Calculated properties

With PBEsol + transition-state theory with r²SCAN vibrations, we obtain for Si–vacancy pair on the Mo sublattice in molybdenum disilicide [I4/mmm] (remark: the same calculation in r2SCAN missed its lab check on diffusion in compounds; a lower path may exist) a log10 D_d ∥ c (defect diffusivity in cm²/s, T = 300 °C) of -56.0.